DFT results

## AlN6Sc3Y2 (#8)
DFT-PBEsol results
enthalpy of formation: -1.78 eV atom⁻¹

## Al2Ti (#141)
PET-OMAD-S (machine-learned potential) results
enthalpy of formation: -0.43 eV atom⁻¹

## C6GePbSi6Sn2 (#6)
MACE-MPA-0 (machine-learned potential) results
remark: doubtful: it includes the strain energy of another functional's geometry
enthalpy of formation: 0.24 eV atom⁻¹

## C2HfSi (#160)
DFT-PBE results
enthalpy of formation: -0.02 eV atom⁻¹

## HfWO4 (Pc)
DFT (LDA) results
remark: doubtful: it includes the strain energy of another functional's geometry
enthalpy of formation: -2.92 eV atom⁻¹

## GeO8SiZr2 (#6)
DFT-PBEsol results
enthalpy of formation: -2.78 eV atom⁻¹

## GaIn2S2Te2 (#6)
DFT-r2SCAN results
remark: doubtful: it includes the strain energy of another functional's geometry
enthalpy of formation: -0.44 eV atom⁻¹

## Cu2WS4 (P-42m), sheet, 1 layer
PBE+D3(BJ) results
enthalpy of formation: -0.36 eV atom⁻¹

## Mg2Ag4SiGeTe8 (C2)
MACE-MPA-0 (machine-learned potential) results
enthalpy of formation: -0.30 eV atom⁻¹

## HfZrNbN3 (Imm2)
PET-OMat-S (machine-learned potential) results
enthalpy of formation: -1.55 eV atom⁻¹

## ScIn2AlN4 (Cm)
DFT-PBEsol results
enthalpy of formation: -0.74 eV atom⁻¹

## ordered PbS0.5Se0.5 (#166)
PET-OMAD-S (machine-learned potential) results
enthalpy of formation: -0.54 eV atom⁻¹

## Br3I3Mg2Rb2 (#187)
DFT-r2SCAN results
remark: doubtful: it includes the strain energy of another functional's geometry
enthalpy of formation: -1.75 eV atom⁻¹

## As2FeMnNa (#67)
SevenNet-0 (machine-learned potential) results
enthalpy of formation: -0.27 eV atom⁻¹

## FeSe (P4/nmm), sheet, 1 layer
DFT (LDA) results
remark: doubtful: it includes the strain energy of another functional's geometry
enthalpy of formation: -0.29 eV atom⁻¹

## PdAuSn2 (P-3m1)
DFT-PBEsol results
enthalpy of formation: -0.40 eV atom⁻¹

## FeMn (#123)
DFT-PBEsol results
remark: doubtful
enthalpy of formation: 0.01 eV atom⁻¹

## IrSi2Ti (#11)
DFT-PBEsol results
enthalpy of formation: -0.67 eV atom⁻¹

## HfSeTe (#156), two-dimensional crystal, layer count 1
MACE-MPA-0 (machine-learned potential) results
remark: doubtful: it includes the strain energy of another functional's geometry
enthalpy of formation: -1.10 eV atom⁻¹

## La6O12TiV (#189)
DFT-PBEsol results
enthalpy of formation: -3.12 eV atom⁻¹

## Hf2GeSiO8 (C2/m)
RPBE results
enthalpy of formation: -2.52 eV atom⁻¹

## NNbTa (#156)
BLYP results
remark: doubtful: it includes the strain energy of another functional's geometry
enthalpy of formation: -0.82 eV atom⁻¹

## alpha-Al2O3 (R-3c)
r2SCAN+D3(BJ) results
remark: doubtful: it includes the strain energy of another functional's geometry
enthalpy of formation: -3.31 eV atom⁻¹
observed: formation enthalpy = -1675.7 kJ/mol (corundum, single crystal, 298.15 K, combustion calorimetry)

## zinc silicon nitride (ZnSiN2) (#14)
DFT (LDA) results
remark: doubtful: it includes the strain energy of another functional's geometry
enthalpy of formation: -1.21 eV atom⁻¹